Calculated properties

r²SCAN on r²SCAN+rVV10 geometries predicts that HfS2 (P-3m1) with V on 11.1% of the Hf sites (1.7×10²¹ cm⁻³) (bulk layered crystal, periodic array of neutral dopants, at the undoped r2SCAN+rVV10 lattice, no spin-orbit coupling) (remark: not checked against measurements) has a shift of the conduction band edge on doping (aligned at the host's cores) of 0.033 eV, a spectral weight kept by the conduction band edge of 60 %, a share of the conduction band edge on V of 32 % and a spin splitting of the conduction band edge (minority minus majority) of -0.370 eV.